{"formula": "Na2Pt (10-10) surface", "sg": "P6_3/mmc", "case": "film thickness 8.5 Å", "xc": "DFT (PBEsol)", "remark": "doubtful", "surface energy [J/m²]": 0.39}
{"formula": "NaNO2", "sg": "Imm2", "case": "(010) surface, 8.1 Å film", "xc": "MS2", "remark": "doubtful: it includes the strain energy of another functional's geometry", "surface energy [J/m²]": 0.41}
{"formula": "ZrTa2C3", "sg": "P-3m1", "case": "(10-10) surface, 8.3 Å film", "xc": "DFT (PBEsol)", "surface energy [J/m²]": 3.94}
{"formula": "YZnAsO (100) surface", "sg": "P4/nmm", "case": "film thickness 7.9 Å", "xc": "DFT (PBE)", "surface energy [J/m²]": 0.84}
{"formula": "In6P5As", "sg": "Cm", "case": "(010) surface, 18.8 Å film", "xc": "PET-MAD-S 1.6 (machine-learned potential)", "surface energy [J/m²]": 0.72}
{"formula": "Co2Ni2Cu (001) surface", "sg": "Immm", "case": "film thickness 12.4 Å", "xc": "MACE-MPA-0 (machine-learned potential)", "surface energy [J/m²]": 2.75}
{"formula": "ZnSe (110) surface", "case": "film thickness 10.1 Å", "xc": "DFT (PBE)", "surface energy [J/m²]": 0.32, "expt.": "surface energy 0.6 J/m² ((110) face, fracture energy, fracture experiments)"}
{"formula": "CsCl-type SrCd (110) surface", "case": "film thickness 11.2 Å", "xc": "SevenNet-0 (machine-learned potential)", "surface energy [J/m²]": 0.25}
{"formula": "LaTiSi2 (100) surface", "sg": "Pmn2_1", "case": "film thickness 5.6 Å", "xc": "DFT (PBEsol)", "surface energy [J/m²]": 1.25}
{"formula": "KHg2", "sg": "Imma", "case": "(110) surface, 4.3 Å film", "xc": "PET-MAD-S 1.6 (machine-learned potential)", "surface energy [J/m²]": 0.34}
{"formula": "AlN", "sg": "F-43m", "case": "(110) surface, 4.6 Å film", "xc": "PET-OMAD-S (machine-learned potential)", "surface energy [J/m²]": 2.43}
{"formula": "In2GaAsSb2 (11-20) surface", "sg": "P3m1", "case": "film thickness 6.7 Å", "xc": "DFT-LDA", "remark": "doubtful: it includes the strain energy of another functional's geometry", "surface energy [J/m²]": 0.60}
{"formula": "Ta2NbCN2 (010) surface", "sg": "Amm2", "case": "film thickness 4.6 Å", "xc": "DFT (PBEsol)", "remark": "doubtful: it includes the strain energy of another functional's geometry", "surface energy [J/m²]": 3.61}
{"formula": "InAlAsSb (11-20) surface", "sg": "R3m", "case": "film thickness 8.7 Å", "xc": "PET-MAD-S 1.6 (machine-learned potential)", "surface energy [J/m²]": 0.48}
{"formula": "zircon-type BiVO4 (110) surface", "case": "film thickness 5.2 Å", "xc": "PET-OMat-S (machine-learned potential)", "surface energy [J/m²]": 0.41}
{"formula": "w-BN", "sg": "P63mc", "case": "(10-10) surface, 4.4 Å film", "xc": "DFT (PBE)", "surface energy [J/m²]": -0.40}